Simulation summary

the Al vacancy on Al-terminated fluorite PtAl2(111) (unreconstructed, termination with the lowest surface energy) was studied in RPBE (remark: the same calculation in r2SCAN missed its lab check on pure metals' adatoms), where its migration barrier equals 0.89 eV and its activation energy of diffusion, formation plus migration (stoichiometric crystal at 300 °C) equals 1.74 eV.
Within transition-state theory on r²SCAN+rVV10, the reaction C3H9OSi* + H2O → C3H10OSi + OH* at a full inhibitor layer of methoxytrimethylsilane (bound by SiMe3(OMe) + H* → SiC3H9* + CH4O; 2.5 per nm²) on amorphous HfO2 surface bearing 6.7 OH groups per nm² (10 Pa gas pressure, 1.19 nm² cell) (remark: this method missed its lab check on layers' densities and losses; one patch of a glass that a learned potential made) is found to have a log10 of the rate constant of desorption of the gaseous product in s⁻¹ (250 °C) of 11.8 and a log10 of the reaction probability per collision (250 °C) of -4.8.
the Σ5 (210)[001] symmetric tilt grain boundary in diamond-cubic C was studied in DFT (PBEsol) (remark: from thin grains and few k-points, so it can be tenths of an eV off), where its highest occupied level relative to the bulk valence band maximum equals -0.15 eV and its lowest empty level relative to the bulk conduction band minimum equals -0.55 eV.
Within RPBE on rescaled r²SCAN geometries, an unsupported 1.78-nm-thick nanosheet with (11-20) faces, made of hexagonal molybdenum monophosphide (P-6m2) (number of atomic layers N = 11) (remark: functionals differ widely on its moments) is found to have a density of states at the Fermi level of 0.760 states/(eV atom).
a 3-atom Cu cluster on Ru(0001), with a full layer of H in fcc hollows (lowest form found, unreacted with the surface) was studied in r²SCAN+rVV10 (remark: this method missed its lab check), where its binding energy per atom against isolated adatoms (positive if bound) equals 0.44 eV, its energy per atom relative to the bulk metal equals 0.89 eV and its binding energy per atom against free atoms (positive if bound) equals 3.25 eV.
Within scalar-relativistic LDA, an isolated Sr⁰–Cs⁰ atom pair (lowest-energy electronic solution found, vs. two non-interacting atoms) (remark: not checked against measurements) is found to have an interaction energy (2.4 Å apart) of 3.378 eV, an interaction energy (2.6 Å apart) of 2.084 eV, an interaction energy (2.8 Å apart) of 1.362 eV, an interaction energy (3 Å apart) of 0.923 eV, an interaction energy (3.25 Å apart) of 0.586 eV and an interaction energy (3.5 Å apart) of 0.320 eV.
An In atom (bonded to 6 O; 3.91 Å from the defect) at an O vacancy holding one H (charge -1; as H on metal; the missing O was bonded to 2 In and 1 Ga; nearest metals In at 1.9 Å, Ga at 2.1 Å, In at 2.3 Å, Zn at 2.7 Å and Zn at 3.2 Å) in amorphous In-Ga-Zn oxide (In:Ga:Zn = 2:1:1) was studied in LAK on r²SCAN geometries (remark: such values missed their lab check, which had only other elements; a learned potential made the glass; it may ionize in a larger cell; metals trap two of the electrons, and in HSE06 such forms are almost never as stable as charge +1), where its quadrupole coupling C_Q of ¹¹⁵In equals -195 MHz.
the aqueous [VO(OH)3] complex (tetrahedrally coordinated, S = 0 state) was studied in ωB97M-V/SMD//B3LYP-D4 with no outer waters, where its HOMO energy equals -11.411 eV, its LUMO energy (may be a diffuse state) equals -0.117 eV, its continuum solvation energy equals -60.7 kJ/mol and its dipole moment equals 2.32 D.
*Rh(CH2CHCH2) → *Rh(CH2CHCH) + *H on the Al/Rh-terminated RhAl(110) facet was studied in optB88-vdW//rev-vdW-DF2 (remark: this method puts whole depositions too far uphill), where its reaction energy (each species adsorbed separately) equals 0.28 eV.
an isolated K⁰–Mn⁰ atom pair (screened-to-unscreened ratio of the internuclear potential, for the lowest state found) was studied in scalar-relativistic r²SCAN (remark: not checked against measurements), where its screening function (1.1 Å apart) equals 0.00760, its screening function (1.2 Å apart) equals 0.00556, its screening function (1.3 Å apart) equals 0.00404, its screening function (1.4 Å apart) equals 0.00296, its screening function (1.5 Å apart) equals 0.00221 and its screening function (1.6 Å apart) equals 0.00168.
An O atom (of a hydroxyl; neighbours Ga at 1.87 Å (which has 4 O), Ga at 1.95 Å (5 O); H at 1.002 Å; 1.0 Å from the defect) at interstitial H (charge +1; as a hydroxyl; nearest metals Ga at 2.4 Å, Ga at 2.4 Å, Ga at 2.7 Å, Ga at 2.7 Å and Ga at 2.7 Å) in amorphous Ga2O3 was studied in LAK on r²SCAN geometries (remark: such values missed their lab check; a learned potential made the glass; the sign means little, as η is near 1), where its quadrupole coupling C_Q of ¹⁷O equals 6.13 MHz and its field-gradient asymmetry η equals 0.93.
Interstitial Al in AuAl2 (Fm-3m) was studied in RPBE + dilute-defect thermodynamics (remark: not checked against measurements), where its effective formation energy at low temperature (stoichiometric crystal) equals 1.39 eV.
the gas-phase reaction In(SiMe3)3 → In(SiMe3)2 + SiMe3 was studied in a collision-limit estimate on PBE0-D3(BJ) (remark: not checked against measurements), where its log10 of an upper bound on the high-pressure rate constant in s⁻¹ (200 °C) equals -7.3, its log10 of an upper bound on the high-pressure rate constant in s⁻¹ (300 °C) equals -2.6 and its log10 of an upper bound on the high-pressure rate constant in s⁻¹ (400 °C) equals 0.7.
Within optB88-vdW//r²SCAN+rVV10, the reaction O-H* + SiH2(NEt2)2 → O-SiH2(NEt2)* + HNEt2 (SiH2(NEt2)2 = bis(diethylamino)silane) at a full inhibitor layer of (dimethylamino)trimethylsilane (bound by SiMe3(NMe2) + H* → SiC3H9* + C2H7N; 0.7 per nm²) on methyl-functionalized amorphous SiO2 (model of SiOCH) with 2.8 Si-CH3/nm² and 1.4 OH/nm² (lateral cell area: 1.45 nm²) (remark: not checked against measurements; one patch of a glass that a learned potential made; the by-product is still bonded; the slab may have a lower form) is found to have a reaction energy (from the separated reactants to an intermediate that still holds the by-product) of -1.01 eV.
Within optB88-vdW//rev-vdW-DF2, RuCl3 adsorbed on CsCl-type RuSi(110) with Ru/Si termination (remark: the same calculation in rev-vdW-DF2 missed its lab check on binding energies) is found to have a harmonic free energy of adsorption at 10 Pa (200 °C) of -2.74 eV, a harmonic free energy of adsorption at 10 Pa (300 °C) of -2.43 eV and a harmonic free energy of adsorption at 10 Pa (400 °C) of -2.13 eV.
Within HSE06 on r²SCAN geometries, an O atom (bonded to 3 Ga; 2.87 Å from the defect) at an O vacancy holding one H (charge -1; as H on metal; the missing O was bonded to 1 In and 2 Ga; nearest metals Ga at 1.6 Å, In at 1.6 Å, Ga at 2.2 Å, In at 3.1 Å and Ga at 3.6 Å) in amorphous InGaZnO4 (cooled at 3 K/ps) (remark: such values missed their lab check; a learned potential made the glass; metals trap two of the electrons, and in HSE06 such forms are almost never as stable as charge +1) is found to have a quadrupole coupling C_Q of ¹⁷O of 6.13 MHz.